Computed values

RPBE//rev-vdW-DF2 run on reaction RuCp2* → Ru(cyclo[CCHCHCHCH])(Cp)* + H* on Al-terminated RuAl(100) precovered with 22.3 Ru per nm², 1.61 nm² surface supercell (remark: it may split as it lands; the barrier may be far too high, as the path may not begin at the reactant's lowest pose; the program warned about an electronic state; the search may have missed a lower arrangement of the layer) finished: E_a from the adsorbed reactant = 1.36 eV
rev-vdW-DF2 run on formation of adsorbed Cp and H from adsorbed cyclopentadiene on the TaSi₂(10-12) slab terminated by silicon (remark: this method missed its lab check; a much lower path may exist) finished: E_a from the adsorbed reactant = 1.10 eV, apparent activation barrier, referenced to the gas-phase reactant = -0.19 eV